According to DFT (LDA), tetragonal zinc copper oxide ZnCuO<sub>2</sub> (P4mm) has a calculated band-gap energy of 0.00 eV.

According to HSE06@PBE, orthorhombic ordered ZnSe<sub>0.2</sub>Te<sub>0.8</sub> (Imm2) has a calculated band-gap energy of 1.88 eV.

According to PBE0, 2H-WSe2 (P63/mmc) (-2% biaxial strain in the (0001) plane) has a calculated band-gap energy of 2.06 eV. Experimentally, unstrained WSe2 (layer-type, P63/mmc) has a band gap of 1.2 eV.

According to GLLB-SC, TaNbO5 (P2/m) (-2.4% biaxial strain in the (001) plane) has a calculated band-gap energy of 5.27 eV.